First-principles data

| compound | symmetry | system | functional | remark | formation energy from the elements [eV/atom] | lab value |
|---|---|---|---|---|---|---|
| YRh2GaSi | P4/nmm | - | MACE-MPA-0 (machine-learned potential) | - | -1.00 | - |
| As3SSc4 | Cmmm | - | SevenNet-l3i5 (machine-learned potential) | - | -1.51 | - |
| Cd2Sb2Sr | P-3m1 | - | MS2 | doubtful: it includes the strain energy of another functional's geometry | -0.51 | - |
| CoFeGaRu | F-43m | - | PBEsol | - | -0.15 | - |
| Hg3S2Se | P-4m2 | - | PBEsol | doubtful: two programs disagree under PBEsol | -0.22 | - |
| cementite-type trinickel carbide | - | - | r2SCAN | - | 0.07 | Ni3C (R-3c): formation enthalpy 38.49 kJ/mol, or 0.09974 eV/atom (298 K) |
| IrO6Sc3 | R-3 | - | MS1 | doubtful: it includes the strain energy of another functional's geometry | -2.88 | - |
| Hf2MgN | C2/m | - | RPA@r2SCAN | - | -0.83 | - |
| Cr3CsK2Te6 | C2/m | spins ferromagnetic | HSE06 | doubtful: it includes the strain energy of another functional's geometry | -0.80 | - |
| Fe2O6Y | P-31m | - | PBEsol | - | -1.96 | - |
| BaGa4Mg | P6/mmm | - | vdW-DF-cx | doubtful: it includes the strain energy of another functional's geometry | -0.40 | - |
| CrMnMo2 | Fm-3m | - | r2SCAN | - | 0.26 | - |
| lithium trichlorostannate | Pm | - | PBEsol | - | -1.35 | - |
| As2BrClSr4 | P-1 | P-1 order | MACE-MPA-0 (machine-learned potential) | - | -1.69 | - |
| lithium borocarbide | P6_3/mmc | - | r2SCAN | - | -0.49 | - |
| FeRhNi6 | Fmmm | - | PBEsol | - | -0.01 | - |